DFT results

We ran optB88-vdW on Ti$_2$VSe$_6$ (space group C2/m) and found that its DOS within ~0.2 eV of E$_F$ is 0.517 states/eV per atom, its spin polarization P close to the Fermi level is 69.95 % and its maximum local spin moment is 1.203 μ_B.
When a (100)-oriented Rh$_3$Cu surface (space group I4/mmm) (3.7 Å film) is calculated with r2SCAN meta-GGA, the DOS within ~0.2 eV of E$_F$ is 1.717 states/eV per atom.
We ran AM05 on a (11$\bar{2}$0)-oriented RuPtAl$_4$ surface (space group R$\bar{3}$m) (4.1 Å film) and found that its DOS within ~0.2 eV of E$_F$ is 0.636 states/eV per atom.
When a (10$\bar{1}$0)-oriented RuB surface (space group P6$_3$/mmc) (9.8 Å film) is calculated with HSE06 hybrid DFT, the DOS within ~0.2 eV of E$_F$ is 0.217 states/eV per atom.
We ran r2SCAN+SOC on a (100)-oriented V$_7$W$_2$Mo$_2$ surface (space group C2/m) (5.4 Å film) and found that its DOS within ~0.2 eV of E$_F$ is 1.253 states/eV per atom.
When Ti$_3$Ni (space group Cmcm) is calculated with vdW-DF2, the DOS within ~0.2 eV of E$_F$ is 1.132 states/eV per atom.
When USi$_2$ (space group I4$_1$/amd) is calculated with DFT (PBEsol), the DOS within ~0.2 eV of E$_F$ is 1.690 states/eV per atom.
We ran DFT (PBEsol) on a (11$\bar{2}$0)-oriented Ni$_2$AgCuAl$_6$ surface (space group P3m1) (6.2 Å film) (remark: doubtful) and found that its DOS within ~0.2 eV of E$_F$ is 0.397 states/eV per atom.